First-principles data

| Compound | Symmetry | Case | Theory | Remark | Defect formation energy [eV] |
|---|---|---|---|---|---|
| ordered In0.75Al0.25As | Pmm2 | neutral Al on the In site (site 1 of 2), 32-atom cell, from the pure elements | vdW-DF-cx | doubtful: it includes the strain energy of another functional's geometry | -0.49 |
| ThRu3B2 | P6/mmm | neutral Ru-site vacancy, 36-atom cell, from the pure elements | PET-OMat-S (machine-learned potential) | - | 2.36 |
| NaSbTe2 | R-3m | neutral Sb-site vacancy, 28-atom cell, from the pure elements | LAK | doubtful: it includes the strain energy of another functional's geometry | 1.53 |
| BaSrMgTeO6 | F-43m | neutral Mg self-interstitial, 40-atom cell, from the pure elements | DFT (PBEsol) | doubtful | 3.01 |
| Hf2TiCN2 | I4/mmm | neutral N-site vacancy, 30-atom cell, from the pure elements | SevenNet-l3i5 (machine-learned potential) | - | 3.86 |
| ordered In0.5Al0.5P0.75As0.25 | Amm2 | neutral Al-site vacancy (next to 2 As and 2 P), 32-atom cell, from the pure elements | DFT-LDA | doubtful: it includes the strain energy of another functional's geometry | 4.57 |
| Zr2AlN MAX phase | - | neutral Al-site vacancy, 32-atom cell, from the pure elements | revPBE | doubtful: it includes the strain energy of another functional's geometry | 2.96 |
| hexagonal Ta5Si3 | P63/mcm | neutral Ta-site vacancy (8-fold site), 32-atom cell, Ta-rich | DFT (PBE) | doubtful: it includes the strain energy of another functional's geometry | 1.42 |
| GeSi2 | P-3m1 | neutral Si self-interstitial, under -1.2% of biaxial strain in the (0001) plane ({111} on the underlying cubic axes), 54-atom cell, Ge-rich | PET-OMAD-S (machine-learned potential) | - | 3.26 |
| TaNb2N3 | P-6m2 | neutral N interstitial, 24-atom cell, from the pure elements | r2SCAN meta-GGA | doubtful: it includes the strain energy of another functional's geometry | 5.61 |
| Cd2SSe | P3m1 | neutral Cd vacancy (next to 3 S and 1 Se), 36-atom cell, from the pure elements | r2SCAN meta-GGA | doubtful: it includes the strain energy of another functional's geometry | 4.06 |
| MgZnO2 | R3m | neutral O interstitial, 28-atom cell, from the pure elements | DFT (PBE) | doubtful: it includes the strain energy of another functional's geometry | 1.78 |